Calculated properties

## amorphous InGaZnO4 quenched at 270 K/ps, Zn atom (bonded to 4 O; 2.78 Å from the defect) at an O vacancy (charge +2; the missing O was bonded to 2 In and 1 Zn; nearest metals Zn at 2.0 Å, In at 2.5 Å, In at 2.6 Å, Zn at 2.8 Å and Zn at 3.0 Å)
r²SCAN results
remark: not checked against measurements; a learned potential made the glass; includes a lasting rearrangement of the glass; without the cell's charged background, about 0.2 eV higher per unit of positive charge; with the core hole its sign may differ
ΔEB(Zn 1s, initial state) with respect to the pristine-film Zn average: 0.16 eV
initial-state contribution to the Zn 1s binding energy shift, referenced to the same atom with no defect present: 0.07 eV